DFT results

| formula | space group | system | theory | remark | result |
|---|---|---|---|---|---|
| Ni8Al(001) surface | I4/mmm, no. 139 | 3.5 Å thick layer | PBEsol+SOC | - | density of states within about 0.2 eV of the Fermi level 1.686 states/eV per atom; largest spin moment on one atom 0.542 μB; largest orbital moment on one atom, in size 0.047 μB |
| CN(010) surface | Pnnm, no. 58 | 10.6 Å thick layer | BLYP+D3(BJ) | doubtful | work function 3.94 eV |
| Ca2Rh4NiB4 | Fmmm, no. 69 | Hf_Ca center, 1 in every 8 substituted | GGA-PBEsol | - | density of states within about 0.4 eV of the Fermi level 0.242 states/eV per atom |
| Hf5Te4 | I4/m, no. 87 | - | rev-vdW-DF2 | - | density of states within about 0.4 eV of the Fermi level 0.585 states/eV per atom |